Simulation summary

At the HSE03 level, rhombohedral Ti₇C₃N₄ (No. 166) shows a density of states within about 0.4 eV of the Fermi level of 0.264 states/eV per atom.

According to DFT-PBEsol, Sn substituting for Ga (12-fold site) in IrGa2 (P-62m) (1 in 18) has a density of states within about 0.4 eV of the Fermi level of 0.315 states/eV per atom.